Calculated properties

H2S adsorbed on fluorinated β-Ga2O3(010), with 2.9 terminal F and 8.7 bridging F per nm², coverage 0.73 per nm², intact / r2SCAN+rVV10 (remark: not checked against measurements; the surface is metastable, as it has a lower form) / binding energy to the surface (negative if bound): -1.27 eV
HCl on Cl-precovered Ir(111) (6.8 Cl/nm²), 1.03 nm² cell / rev-vdW-DF2 (remark: this method missed its lab check on clean surfaces; an adsorbed state may be short-lived) / ΔE_ads (negative for stable adsorption): -0.31 eV
H2O adsorbed on fluorinated α-Al2O3(0001), with 5.1 terminal F and 5.1 bridging F per nm², coverage 0.73 per nm², intact / RPBE-D3//r2SCAN+rVV10 (remark: not checked against measurements; a bond of the surface opens) / binding energy to the surface (negative if bound): -1.08 eV
2-butyne adsorbed on α-cristobalite SiO2(101) with 4.9 single silanols per nm², coverage 0.61 per nm², intact / RPBE-D3//r2SCAN+rVV10 (remark: the same calculation in r2SCAN+rVV10 missed its lab check) / binding energy to the surface (negative if bound): -0.54 eV
SiCl₄ adsorbed on monolayer WS₂ (freestanding), coverage 0.72 per nm², intact / rev-vdW-DF2//r2SCAN+rVV10 (remark: not checked against measurements) / binding energy to the surface (negative if bound): -0.37 eV
C₂H₄ on clean Pt(111), coverage 0.94 per nm², intact / rev-vdW-DF2 (remark: the same calculation in r2SCAN+rVV10 missed its lab check) / binding energy to the surface (negative if bound): -1.46 eV
SiMe3(NHSiMe3) adsorbed on hydroxylated wurtzite ZnO(10-10), with 3.0 terminal OH, 3.0 bridging OH and 3.0 H2O per nm², coverage 0.75 per nm², intact / rev-vdW-DF2//r2SCAN+rVV10 (remark: not checked against measurements) / binding energy to the surface (negative if bound): -0.84 eV
Hf(NEtMe)4 adsorbed on Si(110), with one H on each top Si atom, coverage 0.60 per nm², intact / HSE06-D3//r2SCAN+rVV10 (remark: not checked against measurements) / binding energy to the surface (negative if bound): -0.83 eV